Simulation summary

Formula, Space group, Functional, Mean Bader charge on sodium atoms [e], Mean Bader charge on copper atoms [e], Mean Bader charge on plutonium atoms [e], Mean Bader charge on selenium atoms [e]
Na2Cu2PuSe4, C2/m, r²SCAN, 0.87, 0.35, 1.74, -1.05